Computed values

Crystal; Space group; System; Theory; Result; observed
Ir3TiSc2; P2/m; -; SG4; volume 15.7 Å^3/atom; -
V2NbTa4; Cmmm; -; DFT (r2SCAN); mean separation ⟨d⟩ between niobium and its 4 closest neighbors 2.504 Å; -
Ce4Mn4SiGe3; I4mm; at 15 GPa; hybrid DFT (HSE06); density of states within about 0.4 eV of the Fermi energy 0.667 states/eV per atom; -
Ba2La4SO7; R3m; +1.5% biaxial strain in the (0001) plane; DFT (r2SCAN); "strain energy 4.464 meV atom⁻¹; mean biaxial stress (tension positive) 2.167 GPa"; -
A-type lanthanum oxide; -; -; DFT (r2SCAN); static dielectric constant 26.1; static permittivity = 30 (hexagonal)
ZrPtGa; P63/mmc; -0.75% uniaxial strain along [11-20]; DFT (r2SCAN); "lattice constant c 6.025 Å; density 11.50 g cm⁻³; average nearest-neighbour interatomic distance 2.694 Å; shortest center-to-vertex distance in the Pt coordination polyhedron 2.559 Å; largest Pt–ligand distance in the first coordination shell 2.571 Å; average lateral strain 0.277 %"; -
NbTeS4; C2/m; -; DFT (LDA); "density of states within about 0.4 eV of the Fermi energy 0.496 states/eV per atom; highest zone-center phonon frequency of the computed cell 325.4 1/cm"; -
NbScSr2O6; Fm-3m; -; BEEF-vdW; volume 13.7 Å^3/atom; -